At the LDA level, Pd<sub>5</sub>VAs [No. 123] shows an elastic constant C<sub>13</sub> of 172.7 GPa, an elastic constant C<sub>33</sub> of 252.6 GPa, an elastic constant C<sub>44</sub> of 83.49 GPa, a max. atomic spin moment m<sub>s</sub> of 1.452 μB, a magnetocrystalline anisotropy energy (MAE, easy axis positive) of 0.051 meV per atom and a volumetric magnetocrystalline anisotropy K<sub>mc</sub> (positive for easy axis, negative for easy plane) of 0.555 MJ/m³.